Calculated properties

| compound | space group | case | functional | theoretical band gap [eV] |
|---|---|---|---|---|
| orthorhombic Rb2LiAgBr2Cl2 | Pmm2 | - | HSE06 | 3.72 |
| trigonal NaPbLaBr6 | P3 | - | B3LYP | 4.68 |
| MnFeRhGe | F-43m | -0.8% biaxial strain in the (111) plane | HISS | 0.00 |
| hexagonal FeNi3Si2 | P-6m2 | - | PBEsol | 0.00 |
| Pt2Mo-type VNi2 | Immm | +2.4% (001) biaxial strain | HISS | 0.00 |
| tetragonal Tl5CuO2Te | P4/mmm | - | r²SCAN+rVV10 | 0.00 |
| LaIrH6 | R-3m | - | PBEsol+SOC | 2.13 |
| tetragonal YGaSnSi | P4/mmm | +3% (110) biaxial strain, out-of-plane dimension fixed | HISS | 0.00 |
| 3R-LaCuO2 | - | -1.5% (11-20) biaxial strain | HSE06 | 3.76 |
| orthorhombic Sc3SbIn2F14 | Imm2 | at a pressure of 10 GPa | HSE06 | 4.60 |
| MgBe4SSe4 | R3m | +3% biaxial strain in the (10-10) plane | evGW@r²SCAN | 3.37 |
| cubic MnRh2Ga | Fm-3m | - | HSE06 | 0.00 |